First-principles data

MgMoO4 (space group I41/amd) by DFT-r2SCAN (remark: doubtful: it includes the strain energy of another functional's geometry) => relative energy E_rel (reference: Cmcm structure) 80.15 meV atom⁻¹
NiB (space group I41/amd) by HISS (remark: doubtful: it includes the strain energy of another functional's geometry) => relative energy E_rel (reference: Cmcm structure) 37.50 meV atom⁻¹
ZrSi2 (space group No. 191) by MACE-MPA-0 (machine-learned potential) => relative energy E_rel (reference: Cmcm structure) 358.6 meV atom⁻¹
NbSi (space group Pnma) by DFT (LDA) (remark: doubtful: it includes the strain energy of another functional's geometry) => relative energy E_rel (reference: Cmcm structure) 16.03 meV atom⁻¹